We ran DFT-PBEsol on a sheet of GeBrI (remark: doubtful) and found that its electron affinity is 4.08 eV.
We ran GFN1-xTB (tight binding) on rhombohedral WS₂ (strained +3.6% in shear between [11̄00] and [0001]) and found that its lowest optical phonon at the zone centre (negative if imaginary) is 309.0 cm⁻¹.
We ran DFT-PBEsol on Ni₃PtGe₄ (R3) (fixed PtNi₃Si₄ cell) and found that its mean distance to the nearest neighbour is 2.396 Å and its mean distance from the Ge site to its 13 nearest neighbours is 2.639 Å.
When HgZn3S2Se2 (Cm) (+0.75% uniaxial strain along [100]) is calculated with vdW-DF, the calculated smallest direct gap is 0.697 eV.
We ran PBE+D3 on ZnCdS₂ (P4̄m2) and found that its lowest optical phonon at the zone centre (negative if imaginary) is 69.82 cm⁻¹.
We ran CHGNet 0.3.0 (machine-learned potential) on Si₂C₃ (I4̄m2) (uniaxial strain ε = -1.2% along [001]) and found that its energy relative to the unstrained cell is 0.800 meV/atom and its uniaxial stress, positive in tension is -2.137 GPa.
When PdCo₂Mn (P4mm) is calculated with PET-OMat-S (machine-learned potential), the shear modulus (Hill average) is 57.21 GPa, the Young's modulus (Hill average) is 152.6 GPa, the Poisson's ratio (Hill average) is 0.334, the longitudinal speed of sound in a polycrystal is 5.036 km/s, the transverse speed of sound in a polycrystal is 2.514 km/s and the elastic Debye temperature is 358.9 K.
We ran rigid-ion Morse (force field) on SnMgO₃ (R32) (under 5 GPa) and found that its volume is 11.0 Å³ per atom.